First-principles data

formula	symmetry	system	method	surface energy per unit area [J m⁻²]
Ca2AuO2Br	R-3m	(11-20) surface, 5.7 Å film	HSE06	0.70
hexagonal TaReSi	P-62m	(10-10) slab, 17.8 Å thick film	GGA-PBEsol	2.79